{"compound": "ordered Hf0.5Zr0.5O2", "space_group": "P21, no. 4", "system": "boron substituting for zirconium, alloy with ordered site occupancies", "method": "DD-RSH-CAM", "remark": "this method missed its lab check on levels", "emission width at 300 K (electron capture at charge 0) [eV]": 0.76}